Computed values

[DFT (r2SCAN)] c-Si, F–C complex (Fᵢ–Cᵢ), charge 0, Cs symmetry, local vibrational mode: the highest of 3: harmonic wavenumber = 888 cm-1, harmonic wavenumber (64-site cell, one k-point) = 897 cm-1, harmonic wavenumber (¹³C in place of ¹²C at the defect's C) = 860 cm-1, harmonic wavenumber (³⁰Si in place of ²⁸Si at a Si 1.65 Å from the defect's F) = 884 cm-1
[rev-vdW-DF2] α-cristobalite SiO2(101) with 4.9 single silanols per nm², band of the antisymmetric C-H stretch of CH2 bonded to C and Si (mixed with the antisymmetric C-H stretch of CH2 bonded to two C; one mode per cell) at the reacting site after the step O-H* + Si(nPr)Cl3 → O-Si(nPr)Cl2* + HCl, 1.6 nm² cell (remark: such values missed their lab check in r2SCAN+rVV10; the product may have lower forms): harmonic wavenumber = 2957 cm-1
[r2SCAN+rVV10] β-Si3N4(0001) with 6.0 NH2 and 6.0 NH per nm², band of the antisymmetric Si-N stretch of NH bonded to two Si (one mode per cell) at the reacting site after the step N-H* + SiH2I2 → N-SiH2I* + HI, 1.5 nm² cell (remark: such values missed their lab check in r2SCAN+rVV10; the product may have lower forms): harmonic wavenumber = 992 cm-1
[DFT (PBEsol)] dimerized Ge(100)-(2×1) slab with one Ge–OH and one Ge–H bond per dimer (all Ge–OH on the same side of the row), band of the antisymmetric C-H stretch of CH3 bonded to N (the 3rd highest in wavenumber of 3 such; 4 modes per cell) at the reacting site after the step O-H* + Hf(NEtMe)4 → O-Hf(NEtMe)3* + HNEtMe, 1.3 nm² surface cell (remark: the product may have lower forms): harmonic wavenumber (intensity-weighted mean) = 2910 cm-1
[RPBE at r2SCAN's lattice] sapphire (Al₂O₃), O–Hf complex (Oᵢ–Hf_Al), charge +1, C1 symmetry, local vibrational mode: the 2nd highest of 2, mainly a stretch of Al-O (remark: its lab check passed, but had no case like this; may lie within the host's longitudinal optical band): harmonic wavenumber = 903 cm-1
[rev-vdW-DF2] AlN(10-10), with one NH2 on each top Al and one H on each top N, band of the umbrella of CH3 bonded to N (3 modes per cell) at the reacting site after the step N-H* + Hf(NEtMe)4 → N-Hf(NEtMe)3* + HNEtMe, 0.9 nm² cell (remark: the product may have lower forms): harmonic wavenumber (intensity-weighted mean) = 1392 cm-1